Simulation summary

La<sub>2</sub>Ir<sub>4</sub>Sn<sub>3</sub>Ge (P-4m2), neutral tin-on-iridium antisite (site 1 of 3), 30-atom supercell; r2SCAN; mean outward NN displacement Δr around the defect 0.172 Å; largest atomic shift in the host crystal 0.177 Å
Cu<sub>2</sub>MnSiS<sub>4</sub> (100) surface (I-42m), thickness t = 10.6 Å; PBEsol; net magnetization 0.62 Bohr magnetons per atom
PtAu<sub>5</sub> (010) surface (Cmmm), thickness t = 11.9 Å; PBEsol; computed band gap E<sub>g</sub> 0.00 eV
ScAgGe (P-6m2), (11-20) surface, 8.6 Å film; vdW-DF-cx; WF 3.89 eV
HfZrCSi, (110)-oriented film, thickness t ≈ 12 Å (ordered-cell indices), Ti substitution at the outermost Si sites; PBEsol; WF 3.40 eV
K2CaSn2S4 (C2/m), (010) surface, 8.1 Å film; N12-SX; computed band gap E<sub>g</sub> 1.99 eV
GaAl<sub>4</sub>PSb<sub>4</sub> (Imm2); r2SCAN; average volume per atom 27.4 A^3/atom
YCu<sub>6</sub>Ge<sub>2</sub> (P4/mmm), neutral copper monovacancy (6-fold site), 36-atom supercell; PBEsol; density of states within about 0.4 eV of the Fermi energy 0.335 states/eV per atom
PbSn<sub>4</sub>SeTe<sub>4</sub> (I4/mmm); PBEsol; lowest Γ-point phonon frequency excluding acoustic modes (imaginary reported as negative) 14.92 cm^-1
Sn5Te7 (P-3m1), In substituting for Sn (site 2 of 3), 1 in 15; SCAN+rVV10 (remark: doubtful: it includes the strain energy of another functional's geometry); ΔE<sub>sub</sub> -0.34 eV
AgCu8 (R-3), (0001) surface, 12.5 Å film; MS-B86bl; WF 4.58 eV
TiSi2C3 (Cm), neutral C interstitial, 48-atom cell, from the pure elements; r2SCAN; energy of formation 1.88 eV
GdCr2Si2 (I4/mmm), (100) surface, 5.7 Å film; PET-OMat-S (machine-learned potential); surface formation energy 2.11 J m⁻²
Hf<sub>2</sub>Ti<sub>3</sub>Ge<sub>4</sub> (010) surface (P2<sub>1</sub>/c), thickness t = 6.8 Å; PET-OMAD-S (machine-learned potential); surface formation energy 2.17 J m⁻²
Zn<sub>2</sub>AlIn<sub>2</sub>MnS<sub>8</sub> (C2/m); PBEsol; density of states within about 0.4 eV of the Fermi energy 0.204 states/eV per atom; near-E<sub>F</sub> spin polarization 28.72 %; maximum site-projected spin moment 3.536 μ_B; energy of mixing ΔE<sub>mix</sub> (reference states: Zn<sub>2</sub>In<sub>3</sub>MnS<sub>8</sub> and Zn<sub>2</sub>Al<sub>3</sub>MnS<sub>8</sub>, both in space group R-3m) 12.21 meV atom⁻¹
ZrPd<sub>5</sub>Ag<sub>2</sub> (I4/mmm); r2SCAN; formation energy -0.48 eV atom⁻¹